According to HSEsol, MgZnTeSe [Cc] has a total magnetic moment per atom of 0.00 Bohr magnetons per atom.